AgIn, film with its surfaces parallel to the (100) planes, about 7 Å thick, orientation given in the ordered crystal's axes, with bismuth in place of the outermost indium | WC (remark: doubtful) | mean density of states in a window of roughly ±0.2 eV centred on E_F 0.391 states/eV per atom
orthorhombic TiW (Cmmm) | DFT-PBE | mean density of states in a window of roughly ±0.2 eV centred on E_F 1.347 states/eV per atom | average Fermi velocity 4.130 10⁵ m/s
In, (110) film, about 15 Å thick, with Sb for the outermost In | DFT (LDA) | mean density of states in a window of roughly ±0.2 eV centred on E_F 0.583 states/eV per atom
CoPt2Ni3 (C2/m), (100) surface, 12.8 Å film | DFT-PBE | mean density of states in a window of roughly ±0.2 eV centred on E_F 1.393 states/eV per atom | near-E_F spin polarization -69.69 % | largest atomic spin magnetic moment 1.969 μB
monoclinic Pt₃Se₄Te₂ (C2/m) | r2SCAN+rVV10 | mean density of states in a window of roughly ±0.2 eV centred on E_F 0.221 states/eV per atom
orthorhombic AsNbPTa (Imm2), (100) face, 6.7 Å thick layer | DFT-r2SCAN | mean density of states in a window of roughly ±0.2 eV centred on E_F 0.566 states/eV per atom
hexagonal HfN₂W (P6̄m2), (112̄0) face, 4.4 Å thick layer | DFT-PBEsol | mean density of states in a window of roughly ±0.2 eV centred on E_F 0.801 states/eV per atom
CoS2 (Pa-3), (001) surface, 10.8 Å film | DFT-r2SCAN | mean density of states in a window of roughly ±0.2 eV centred on E_F 0.273 states/eV per atom | near-E_F spin polarization 99.83 % | largest atomic spin magnetic moment 1.008 μB
cubic IrNbTa₂ (Fm3̄m) | DFT-r2SCAN | mean density of states in a window of roughly ±0.2 eV centred on E_F 0.377 states/eV per atom | average Fermi velocity 3.426 10⁵ m/s
rhombohedral Bi (R-3m), (11-20) surface, 13.8 Å film | PBE+D4 | mean density of states in a window of roughly ±0.2 eV centred on E_F 0.314 states/eV per atom
rhombohedral AuPd (R3̄m) | rSCAN (remark: doubtful) | mean density of states in a window of roughly ±0.2 eV centred on E_F 0.544 states/eV per atom
orthorhombic GeNi (Pnma), (100) face, 10.8 Å thick layer | DFT-PBE (remark: doubtful) | mean density of states in a window of roughly ±0.2 eV centred on E_F 0.444 states/eV per atom